When a surface In atom (bonded to 4 O, and to F of the adsorbate; 4.1 Å below the adsorbate-free surface's top heavy atom) beside reacted HF (split into F (on In and Zn) and H (on O)) on bare a-InGaZnO4 (surface concentration Γ = 0.86 nm⁻²) is calculated with HSE06 ΔSCF on r2SCAN+rVV10 geometries (remark: its lab check passed, but had no case like this; one small patch, and a learned potential made the glass; other products may be lower), the In 3d5/2 BE shift from the substrate signal is 0.41 eV.